Fe12PtPd3 in Im-3m, Cu substituting for Pd, 1 in 6 by DFT-r2SCAN => density of states within about 0.4 eV of the Fermi energy 0.842 states/eV per atom, spin polarization near E_F -70.19 %, net magnetic moment of the simulation cell (spin only) 71.52 μ_B, largest local spin magnetic moment μ_spin 2.971 μ_B